Calculated properties

r2SCAN gives Ce₃Co₈P₆ (cerium cobalt phosphide) [No. 38] a formation energy of -0.86 eV/atom.